Calculations on cubic ZrCu2Zn in Fm-3m, no. 225 with r2SCAN yield a density of states within about 0.2 eV of the Fermi level of 0.312 states/eV per atom and a mean Fermi velocity of 5.940 10⁵ m/s.

With vdW-DF2, we obtain for a (100) film of Zr3Ga3Al (about 10 Å thick (on the ordered crystal's own axes), with In for the outermost Al) a density of states within about 0.2 eV of the Fermi level of 0.489 states/eV per atom.

Calculations on the (110) tetragonal Pt5Al surface in P4/mmm, no. 123 (film thickness 7.9 Å) with LDA (remark: doubtful) yield a density of states within about 0.2 eV of the Fermi level of 1.031 states/eV per atom.

With HSE06, we obtain for a (110) film of Rh4Pt5 (film thickness ~12 Å, {100}-oriented with respect to the parent cubic axes, Pd in place of the outermost Pt) a density of states within about 0.2 eV of the Fermi level of 1.133 states/eV per atom.